Computed values

Fe13Ir3 (P4/mmm), (210) surface by r2SCAN → surface energy 2.66 J/m²